{"compound": "a C dangling bond (backed by three Si) with As in place of the C near the interface of SiO2 on the polar faces of 4H-SiC", "system": "1.0 Å into the 4H-SiC from interface 2, the C face, (000-1), of 4H-SiC against SiO2", "method": "HSE06", "remark": "one site in one model; shallow levels aren't counted", "stable charge state at the VBM of 4H-SiC [e]": 1, "stable charge state at the CBM of 4H-SiC [e]": 0.00}